Calculated properties

Crystal; Space group; System; Method; Remark; ΔE_f [eV]
Mg3CdSn2O8; Imm2; neutral Cd-on-Mg antisite (6-fold site), 28-atom cell, from the pure elements; optB88-vdW; doubtful: it includes the strain energy of another functional's geometry; 4.4
CdSnCl6; No. 148; neutral point defect Sn_{i}, pure-element reservoirs, 32-atom supercell; LAK; doubtful: it includes the strain energy of another functional's geometry; 0.9
Cr3GaHfSe8; No. 160; neutral point defect H_{i}, pure-element reservoirs, 26-atom supercell; DFT-PBEsol; -; 0.6
ordered Hf0.8Zr0.2S1.6Te0.4; No. 156; neutral point defect Zr_{Hf} (site 4 of 4), pure-element reservoirs, 45-atom supercell; HSE06+D3(BJ); doubtful: it includes the strain energy of another functional's geometry; -0.1
ZrGaAl; Pnma; neutral Zr interstitial, 24-atom cell, from the pure elements; DFT-HSE06; doubtful: it includes the strain energy of another functional's geometry; 6.6
Ba5Au2Ga; No. 140; neutral point defect Au_{Ga}, pure-element reservoirs, 32-atom supercell; DFT-r2SCAN; -; -0.7
KTiPSe5; P-1; neutral P-on-Se antisite (site 4 of 4), 32-atom cell, from the pure elements; WC; doubtful: it includes the strain energy of another functional's geometry; 1.7
Rb2CaMgBi2; P-4m2; neutral Ca-on-Rb antisite, 24-atom cell, from the pure elements; vdW-DF-cx; doubtful: it includes the strain energy of another functional's geometry; 0.7
Cs2TlMnCl6; No. 225; neutral point defect Tl_{Cs}, pure-element reservoirs, 40-atom supercell; SevenNet-l3i5 (machine-learned potential); -; 2.3
Cd4SnS4Se; No. 8; neutral point defect V_{S} (site 3 of 4), pure-element reservoirs, 30-atom supercell; DFT-HSE06; doubtful: it includes the strain energy of another functional's geometry; 3.1
ScHf3N4; No. 221; neutral point defect V_{N} (next to 4 Hf and 2 Sc), pure-element reservoirs, 32-atom supercell; DFT (LDA); doubtful: it includes the strain energy of another functional's geometry; 4.6
Tl2Cr2PbO8; No. 166; neutral point defect V_{O} (site 1 of 2), pure-element reservoirs, 26-atom supercell; DFT (LDA); doubtful: it includes the strain energy of another functional's geometry; 4.3